Calculated properties

[DFT-HSE06] SrGe2Br6 (space group C2/m, No. 12): average electron effective mass = 0.60 mₑ
[r2SCAN+D3(BJ)] C7H10O5 (space group P21, No. 4): average electron effective mass = 3.80 mₑ
[r2SCAN+rVV10] Cs3RbSe2 (space group P-4m2): average electron effective mass = 0.34 mₑ
[GLLB-SC] C6H5FN2 (space group P-1, No. 2), pressurized to 4 GPa (remark: doubtful): average electron effective mass = 4.74 mₑ
[DFT-PBEsol] CaTiPb2O6 (space group P4mm), +0.75% biaxial strain in the (001) plane: average electron effective mass = 0.36 mₑ
[DFT-r2SCAN] InGa4Al2As7 (space group R3m, No. 160), in the InGa4Al2P7 lattice (remark: doubtful): average electron effective mass = 0.34 mₑ
[DFT-PBEsol] RbCaSbCl6 (space group P312): average electron effective mass = 1.19 mₑ
[SG4] Ag2ZnF4 (space group I4/mmm, No. 139): average electron effective mass = 0.39 mₑ
[DFT-r2SCAN] Zr3Pd4Sb2As2 (space group I-42m, No. 121): average electron effective mass = 0.29 mₑ
[DFT (LDA)] Ga2Ge2O7 (space group C2/c, No. 15): average electron effective mass = 0.30 mₑ
[DFT (LDA)] Al2ZrO5 (space group Cmcm, No. 63): average electron effective mass = 1.49 mₑ
[r2SCAN+D3(BJ)] C9H9NO2 (space group P-1, No. 2), +1.2% isotropic strain within the (001) plane (remark: doubtful): average electron effective mass = 1.51 mₑ
[DFT-HSE06] MgHgZnCdS4 (space group Cm, No. 8): average electron effective mass = 0.18 mₑ
[DFT-r2SCAN] Sr2Ta2O7 (space group Cmc21, No. 36), +3% isotropic strain within the (001) plane: average electron effective mass = 0.83 mₑ
[WC] PbH3BrClF (space group Pnma), at 2 GPa: average electron effective mass = 1.14 mₑ
[LAK] MoW3Te8 (space group Imm2, No. 44), -2% isotropic strain within the (010) plane (remark: doubtful): average electron effective mass = 0.42 mₑ
[rVV10] C6Cl4S6Ru2 (space group C2/m, No. 12), pressurized to 2 GPa: average electron effective mass = 0.85 mₑ
[rVV10] C10H16N2S2 (space group P-1), at 1 GPa (remark: doubtful): average electron effective mass = 2.43 mₑ
[rVV10] C6H4N2O4 (space group P21/c), at 4.5 GPa: average electron effective mass = 2.71 mₑ
[DFT-r2SCAN] LaYO3 (space group Imma, No. 74): average electron effective mass = 0.84 mₑ
[DFT-r2SCAN] LaAuO2 (space group Pnnm, No. 58): average electron effective mass = 0.42 mₑ
[DFT-HSE06] CsScTe2 (space group P63/mmc, No. 194), in the RbScTe2 lattice: average electron effective mass = 0.49 mₑ
[LAK] K2CdH4 (space group I4/mmm): average electron effective mass = 0.43 mₑ
[r2SCAN+D3(BJ)] C20H18 (space group C2), +3.6% biaxial strain in the (001) plane (remark: doubtful): average electron effective mass = 3.81 mₑ